{"compound": "α-cristobalite SiO2(101) with 4.9 Si-CH3 per nm²", "system": "band of the Si-C stretch of CH3 bonded to Si (mixed with the motion of the slab's own bonds; 8 modes per cell), 1.6 nm² cell", "method": "DFT-PBEsol", "remark": "not checked against measurements; less sure, as it couples to atoms that were held; rough, from few k-points", "I_IR per cell (in-plane, x + y) [km/mol]": 450}